Simulation summary

Q: What does r2SCAN+rVV10 give for antimony-121 Mössbauer spectra of CsSbS6 (P2_1/c)?
A: The isomer shift (IS) at the Sb site relative to InSb is -4.21 mm/s, the electric quadrupole interaction parameter eQV_zz for antimony is 11.92 mm/s, the electric field gradient V_zz at Sb is -27.2 ×10²¹ V/m² and the Sb quadrupolar asymmetry parameter η_Q is 0.09.

Q: What does DFT-r2SCAN give for antimony-121 Mössbauer spectra of Ce2CuSbS5 (Ima2)?
A: The isomer shift (IS) at the Sb site relative to InSb is -4.63 mm/s, the electric quadrupole interaction parameter eQV_zz for antimony is 10.12 mm/s, the electric field gradient V_zz at Sb is -23.1 ×10²¹ V/m² and the Sb quadrupolar asymmetry parameter η_Q is 0.20.

Task: estimate the r2SCAN+rVV10 result for antimony-121 Mössbauer spectra of Na2BiSbSe4 (I-4m2).
Answer: isomer shift (IS) at the Sb site relative to InSb -6.77 mm/s, electric quadrupole interaction parameter eQV_zz for antimony 0.04 mm/s, electric field gradient V_zz at Sb -0.101 ×10²¹ V/m² and Sb quadrupolar asymmetry parameter η_Q 0.00

Task: estimate the r2SCAN+rVV10 result for antimony-121 Mössbauer spectra of Ca2La3Sb3 (P6_3/mcm).
Answer: isomer shift (IS) at the Sb site relative to InSb 1.28 mm/s, electric quadrupole interaction parameter eQV_zz for antimony 3.94 mm/s, electric field gradient V_zz at Sb -8.99 ×10²¹ V/m² and Sb quadrupolar asymmetry parameter η_Q 0.64

Task: estimate the DFT-r2SCAN result for antimony-121 Mössbauer spectra of Sn3SbAs4 (Cmmm).
Answer: isomer shift (IS) at the Sb site relative to InSb -3.96 mm/s and electric quadrupole interaction parameter eQV_zz for antimony -0.15 mm/s

Q: What does DFT-r2SCAN give for the 121Sb Mössbauer spectrum of Rh6SnSb (Fm-3m)?
A: The isomer shift (IS) at the Sb site relative to InSb is 1.75 mm/s and the electric quadrupole interaction parameter eQV_zz for antimony is 0.00 mm/s.

Q: What does r2SCAN+rVV10 give for antimony-121 Mössbauer spectra of zincalstibite (Zn2AlSb(OH)12)?
A: The isomer shift (IS) at the Sb site relative to InSb is 8.65 mm/s, the electric quadrupole interaction parameter eQV_zz for antimony is 0.18 mm/s, the electric field gradient V_zz at Sb is -0.41 ×10²¹ V/m² and the Sb quadrupolar asymmetry parameter η_Q is 0.00.

Task: estimate the DFT-r2SCAN result for the 121Sb Mössbauer spectrum of ullmannite-type PdSbS (P213).
Answer: isomer shift (IS) at the Sb site relative to InSb -2.43 mm/s, electric quadrupole interaction parameter eQV_zz for antimony -10.35 mm/s, electric field gradient V_zz at Sb 23.6 ×10²¹ V/m² and Sb quadrupolar asymmetry parameter η_Q 0.00

Task: estimate the DFT-r2SCAN result for antimony-121 Mössbauer spectra of La2Rh2Sb (Immm).
Answer: isomer shift (IS) at the Sb site relative to InSb 1.76 mm/s, electric quadrupole interaction parameter eQV_zz for antimony 7.61 mm/s, electric field gradient V_zz at Sb -17.4 ×10²¹ V/m² and Sb quadrupolar asymmetry parameter η_Q 0.02

Q: What does r2SCAN+rVV10 give for antimony-121 Mössbauer spectra of Sr6AlSb2 (P-62m)?
A: The isomer shift (IS) at the Sb site relative to InSb is 1.28 mm/s, the electric quadrupole interaction parameter eQV_zz for antimony is -2.23 mm/s, the electric field gradient V_zz at Sb is 5.08 ×10²¹ V/m² and the Sb quadrupolar asymmetry parameter η_Q is 0.00.

Task: estimate the r2SCAN+rVV10 result for antimony-121 Mössbauer spectra of YSbTe (I4/mmm).
Answer: isomer shift (IS) at the Sb site relative to InSb -1.16 mm/s, electric quadrupole interaction parameter eQV_zz for antimony 18.05 mm/s, electric field gradient V_zz at Sb -41.2 ×10²¹ V/m² and Sb quadrupolar asymmetry parameter η_Q 0.15

Task: estimate the r2SCAN+rVV10 result for antimony-121 Mössbauer spectra of Au3Sb2F18 (P2_1/c).
Answer: isomer shift (IS) at the Sb site relative to InSb 9.66 mm/s, electric quadrupole interaction parameter eQV_zz for antimony -5.24 mm/s, electric field gradient V_zz at Sb 12.0 ×10²¹ V/m² and Sb quadrupolar asymmetry parameter η_Q 0.20

Task: estimate the r2SCAN+rVV10 result for the 121Sb Mössbauer spectrum of MnSb2F12 (P-1).
Answer: isomer shift (IS) at the Sb site relative to InSb 9.70 mm/s, electric quadrupole interaction parameter eQV_zz for antimony -2.09 mm/s, electric field gradient V_zz at Sb 4.76 ×10²¹ V/m² and Sb quadrupolar asymmetry parameter η_Q 0.22

Q: What does r2SCAN+rVV10 give for antimony-121 Mössbauer spectra of BaHgSbH (P3m1)?
A: The isomer shift (IS) at the Sb site relative to InSb is 0.65 mm/s, the electric quadrupole interaction parameter eQV_zz for antimony is 9.72 mm/s, the electric field gradient V_zz at Sb is -22.2 ×10²¹ V/m² and the Sb quadrupolar asymmetry parameter η_Q is 0.00.

Task: estimate the DFT-r2SCAN result for antimony-121 Mössbauer spectra of Fr2SbF8 (C2/m).
Answer: isomer shift (IS) at the Sb site relative to InSb 9.98 mm/s, electric quadrupole interaction parameter eQV_zz for antimony 1.38 mm/s, electric field gradient V_zz at Sb -3.14 ×10²¹ V/m² and Sb quadrupolar asymmetry parameter η_Q 0.26

Task: estimate the r2SCAN+rVV10 result for the 121Sb Mössbauer spectrum of AuSbS2 (P-1).
Answer: isomer shift (IS) at the Sb site relative to InSb -4.73 mm/s, electric quadrupole interaction parameter eQV_zz for antimony 9.41 mm/s, electric field gradient V_zz at Sb -21.5 ×10²¹ V/m² and Sb quadrupolar asymmetry parameter η_Q 0.51

Task: estimate the DFT-r2SCAN result for antimony-121 Mössbauer spectra of Ti8Sn2Sb (C2/m).
Answer: isomer shift (IS) at the Sb site relative to InSb 2.10 mm/s, electric quadrupole interaction parameter eQV_zz for antimony -2.94 mm/s, electric field gradient V_zz at Sb 6.71 ×10²¹ V/m² and Sb quadrupolar asymmetry parameter η_Q 0.76

Task: estimate the r2SCAN+rVV10 result for the 121Sb Mössbauer spectrum of AuPbSb (P63mc).
Answer: isomer shift (IS) at the Sb site relative to InSb -1.15 mm/s, electric quadrupole interaction parameter eQV_zz for antimony -0.49 mm/s, electric field gradient V_zz at Sb 1.12 ×10²¹ V/m² and Sb quadrupolar asymmetry parameter η_Q 0.00

Q: What does r2SCAN+rVV10 give for antimony-121 Mössbauer spectra of GeSbS (C2/m)?
A: The isomer shift (IS) at the Sb site relative to InSb is -3.03 mm/s, the electric quadrupole interaction parameter eQV_zz for antimony is 8.40 mm/s, the electric field gradient V_zz at Sb is -19.1 ×10²¹ V/m² and the Sb quadrupolar asymmetry parameter η_Q is 0.36.

Task: estimate the DFT-r2SCAN result for antimony-121 Mössbauer spectra of CuSb2S4 (Fd-3m).
Answer: isomer shift (IS) at the Sb site relative to InSb -7.11 mm/s, electric quadrupole interaction parameter eQV_zz for antimony 1.18 mm/s, electric field gradient V_zz at Sb -2.69 ×10²¹ V/m² and Sb quadrupolar asymmetry parameter η_Q 0.00

Q: What does r2SCAN+rVV10 give for antimony-121 Mössbauer spectra of SbS24Cl3 (R3m)?
A: The isomer shift (IS) at the Sb site relative to InSb is -5.68 mm/s, the electric quadrupole interaction parameter eQV_zz for antimony is 11.41 mm/s, the electric field gradient V_zz at Sb is -26.0 ×10²¹ V/m² and the Sb quadrupolar asymmetry parameter η_Q is 0.00.

Q: What does DFT-r2SCAN give for antimony-121 Mössbauer spectra of Pt5GeSb (P4/mmm)?
A: The isomer shift (IS) at the Sb site relative to InSb is 0.66 mm/s, the electric quadrupole interaction parameter eQV_zz for antimony is -2.07 mm/s, the electric field gradient V_zz at Sb is 4.72 ×10²¹ V/m² and the Sb quadrupolar asymmetry parameter η_Q is 0.00.

Task: estimate the DFT-r2SCAN result for antimony-121 Mössbauer spectra of Ca2LaSbN (P4/mmm).
Answer: isomer shift (IS) at the Sb site relative to InSb 1.73 mm/s, electric quadrupole interaction parameter eQV_zz for antimony -2.69 mm/s, electric field gradient V_zz at Sb 6.14 ×10²¹ V/m² and Sb quadrupolar asymmetry parameter η_Q 0.00

Q: What does DFT-r2SCAN give for antimony-121 Mössbauer spectra of Ra2InSbO6 (Fm-3m)?
A: The isomer shift (IS) at the Sb site relative to InSb is 8.00 mm/s and the electric quadrupole interaction parameter eQV_zz for antimony is 0.00 mm/s.

Task: estimate the DFT-r2SCAN result for antimony-121 Mössbauer spectra of PtCrSbO6 (P4_2nm).
Answer: isomer shift (IS) at the Sb site relative to InSb 7.52 mm/s, electric quadrupole interaction parameter eQV_zz for antimony -2.50 mm/s, electric field gradient V_zz at Sb 5.69 ×10²¹ V/m² and Sb quadrupolar asymmetry parameter η_Q 0.96

Task: estimate the DFT-r2SCAN result for antimony-121 Mössbauer spectra of Sc5Cu2Sb (I4/mcm).
Answer: isomer shift (IS) at the Sb site relative to InSb 1.86 mm/s, electric quadrupole interaction parameter eQV_zz for antimony 2.13 mm/s, electric field gradient V_zz at Sb -4.86 ×10²¹ V/m² and Sb quadrupolar asymmetry parameter η_Q 0.00

Task: estimate the DFT-r2SCAN result for antimony-121 Mössbauer spectra of K2Sb(SO4)F3 (P2_12_12_1).
Answer: isomer shift (IS) at the Sb site relative to InSb -6.00 mm/s, electric quadrupole interaction parameter eQV_zz for antimony 14.24 mm/s, electric field gradient V_zz at Sb -32.5 ×10²¹ V/m² and Sb quadrupolar asymmetry parameter η_Q 0.10

Q: What does DFT-r2SCAN give for antimony-121 Mössbauer spectra of CoSn6Sb (C2/m)?
A: The isomer shift (IS) at the Sb site relative to InSb is -1.00 mm/s, the electric quadrupole interaction parameter eQV_zz for antimony is -4.10 mm/s, the electric field gradient V_zz at Sb is 9.36 ×10²¹ V/m² and the Sb quadrupolar asymmetry parameter η_Q is 0.70.

Task: estimate the r2SCAN+rVV10 result for antimony-121 Mössbauer spectra of BiSbO3 (R-3).
Answer: isomer shift (IS) at the Sb site relative to InSb -5.00 mm/s, electric quadrupole interaction parameter eQV_zz for antimony 16.97 mm/s, electric field gradient V_zz at Sb -38.7 ×10²¹ V/m² and Sb quadrupolar asymmetry parameter η_Q 0.00